DFT results

formula & space group & case & method & result \\
\hline
ScAgGe & P-62m & (10-10) surface, 15.7 Å film & r2SCAN meta-GGA & calculated VBM–CBM gap 0.00 eV \\
zirconium titanate(100) slab & I$\bar{4}$m2 & thickness t = 5.8 Å & DFT (PBE) & valence band maximum below the vacuum level 6.66 eV \\
SnPtS$_{2}$Se$_{2}$ & P2/m & neutral missing tin atom (v$_\text{Sn}$), 24-atom simulation cell, with respect to the elemental phases & MACE-MPA-0+D3(BJ) (machine-learned potential) & energy of formation 3.60 eV \\
PbGeO$_{4}$ & Cmmm & neutral missing oxygen atom (v$_\text{O}$) (3-fold site), 24-atom simulation cell, with respect to the elemental phases & SevenNet-l3i5+D3(BJ) (machine-learned potential) & energy of formation 1.91 eV \\